According to HSE12s, AlAu$_{2}$La (R$\bar{3}$m, #166) has a N(E) within ~0.2 eV of E$_{F}$ of 0.707 states/eV per atom and an average Fermi velocity of 5.229 10⁵ m/s. At the rev-vdW-DF2 level, Al$_{4}$RhSrSi$_{2}$ (P4/mmm, #123) shows a N(E) within ~0.2 eV of E$_{F}$ of 0.215 states/eV per atom. According to DFT (LDA), PtRh (P4/mmm, #123) has a N(E) within ~0.2 eV of E$_{F}$ of 1.688 states/eV per atom and an average Fermi velocity of 4.049 10⁵ m/s. At the DFT-r2SCAN level, ZnScAl$_{2}$ (F$\bar{4}$3m, #216) (in the Mg$_{2}$ScZn lattice) (remark: doubtful) shows a N(E) within ~0.2 eV of E$_{F}$ of 0.719 states/eV per atom and an average Fermi velocity of 6.257 10⁵ m/s. According to DFT-PBEsol, NbTa2Mo6 (P-31m) has a N(E) within ~0.2 eV of E$_{F}$ of 0.490 states/eV per atom. At the r2SCAN+rVV10 level, Ga$_{2}$Pd$_{2}$YLa (P$\bar{3}$m1, #164) (in the LaScPd$_{2}$Ga$_{2}$ lattice) shows a N(E) within ~0.2 eV of E$_{F}$ of 0.636 states/eV per atom. At the AM05 level, SnTi$_{2}$ (P6$_{3}$/mmc, #194) shows a N(E) within ~0.2 eV of E$_{F}$ of 0.610 states/eV per atom. According to optB88-vdW, PbGa$_{4}$ (I4/m, #87) (in the Al$_{4}$Pb lattice) has a N(E) within ~0.2 eV of E$_{F}$ of 0.440 states/eV per atom. According to DFT-HSE06, BaScZn (P4/mmm) has a N(E) within ~0.2 eV of E$_{F}$ of 1.071 states/eV per atom. At the DFT (LDA) level, MgWRh2 (P4/mmm) shows a N(E) within ~0.2 eV of E$_{F}$ of 0.642 states/eV per atom and an average Fermi velocity of 5.150 10⁵ m/s. At the DFT (LDA) level, MgTaIr2 (Pmmm) shows a N(E) within ~0.2 eV of E$_{F}$ of 0.437 states/eV per atom and an average Fermi velocity of 5.945 10⁵ m/s. According to WC, AlIr$_{2}$ZrCa (I$\bar{4}$m2, #119) has a N(E) within ~0.2 eV of E$_{F}$ of 0.503 states/eV per atom. According to HISS, NiPt$_{4}$Co (P4/mmm, #123) (under uniaxial strain of +1.5% in the [100] direction) has a N(E) within ~0.2 eV of E$_{F}$ of 0.315 states/eV per atom, a spin polarization P close to the Fermi level of -13.81 %, a highest spin moment of any atom of 2.513 μ_B, a strain energy E$_{s}$ of 3.087 meV atom⁻¹ and a uniaxial stress (+ tensile, − compressive) of 4.602 GPa. According to HSEsol, WNb$_{2}$HfN$_{4}$ (Pmm2, #25) has a N(E) within ~0.2 eV of E$_{F}$ of 0.091 states/eV per atom. At the MN12-SX level, YZn2Ge (P4/mmm) (+1.6% biaxial strain in the (001) plane) shows a N(E) within ~0.2 eV of E$_{F}$ of 0.264 states/eV per atom and an average Fermi velocity of 10.53 10⁵ m/s. At the MS2 level, Y$_{3}$PSe$_{2}$ (P$\bar{3}$m1, #164) shows a N(E) within ~0.2 eV of E$_{F}$ of 0.393 states/eV per atom. At the DFT-PBEsol level, Mo$_{2}$Ti$_{2}$CN$_{3}$ (Imm2, #44) shows a N(E) within ~0.2 eV of E$_{F}$ of 0.583 states/eV per atom. According to DFT-r2SCAN, Pt$_{2}$BaP$_{4}$ (Immm, #71) has a N(E) within ~0.2 eV of E$_{F}$ of 0.207 states/eV per atom. According to DFT-HSE06, CuPdCo (Imm2, #44) (remark: doubtful: it relaxed to a cell whose proportions differ from the given one's by over 8%) has a N(E) within ~0.2 eV of E$_{F}$ of 0.349 states/eV per atom, a spin polarization P close to the Fermi level of -38.48 % and a highest spin moment of any atom of 2.447 μ_B. According to SCAN, SnCuNb$_{4}$ (I422, #97) has a N(E) within ~0.2 eV of E$_{F}$ of 0.769 states/eV per atom. According to LDA (VWN), Ag$_{4}$RuTi$_{3}$ (P4/mmm, #123) has a N(E) within ~0.2 eV of E$_{F}$ of 0.886 states/eV per atom, a spin polarization P close to the Fermi level of 2.06 % and a highest spin moment of any atom of 0.469 μ_B. According to DFT-PBEsol, ZrPd2Ga (Fm-3m) has a N(E) within ~0.2 eV of E$_{F}$ of 0.668 states/eV per atom and an average Fermi velocity of 3.854 10⁵ m/s. At the BLYP level, FeIr4 (R-3m) shows a N(E) within ~0.2 eV of E$_{F}$ of 1.014 states/eV per atom, a spin polarization P close to the Fermi level of -7.56 % and a highest spin moment of any atom of 2.561 μ_B. According to DFT-r2SCAN, Y3AsTe2 (P-3m1) has a N(E) within ~0.2 eV of E$_{F}$ of 0.445 states/eV per atom. According to mBEEF, Pb2CGe (I-42d) has a N(E) within ~0.2 eV of E$_{F}$ of 0.107 states/eV per atom. At the DFT-HSE06 level, Ru$_{2}$Sc$_{3}$Al (P4/mmm, #123) shows a N(E) within ~0.2 eV of E$_{F}$ of 0.373 states/eV per atom. According to DFT-HSE06, SnSi$_{3}$C$_{6}$ (Cm, #8) (pressure: 10 GPa) has a N(E) within ~0.2 eV of E$_{F}$ of 0.118 states/eV per atom. At the EV93 level, BiAgCd (P6$_{3}$mc, #186) shows a N(E) within ~0.2 eV of E$_{F}$ of 0.375 states/eV per atom. At the r2SCAN+rVV10 level, Pt$_{2}$NbS$_{2}$Se$_{4}$ (P3m1, #156) shows a N(E) within ~0.2 eV of E$_{F}$ of 0.291 states/eV per atom. At the r2SCAN+SOC level, Lu$_{2}$TeS (R3m, #160) (remark: doubtful: the average over energy may be far from the value at the Fermi level itself, and can even change the other way) shows a N(E) within ~0.2 eV of E$_{F}$ of 0.137 states/eV per atom. At the DFT (LDA) level, CuY$_{2}$Te (R3m, #160) shows a N(E) within ~0.2 eV of E$_{F}$ of 0.811 states/eV per atom and an average Fermi velocity of 2.731 10⁵ m/s. According to DFT-HSE06, ε-SnCu$_{3}$ (Pmmn, #59) has a N(E) within ~0.2 eV of E$_{F}$ of 0.207 states/eV per atom.